Fe$_4$Co$_4$Ni$_5$ in I4/m, no. 87, neutral vacant iron site (Va$_\text{Fe}$), 26-atom host supercell, chemical potentials taken from the elemental phases / MACE-MPA-0 (machine-learned potential) / defect formation energy: 1.76 eV
V$_4$Rh in C2/m, no. 12 / SevenNet-l3i5 (machine-learned potential) / volume: 13.6 Å³/atom
Ba$_3$Au$_4$Cu$_2$(010) slab in C2/m, no. 12, film thickness 4.6 Å / GGA-PBEsol / density of states within about 0.2 eV of the Fermi level: 0.432 states/eV per atom
NiAuAgIn$_2$ in P3m1, no. 156 / GGA-PBEsol (remark: without LO-TO splitting) / top optical phonon: 198 cm-1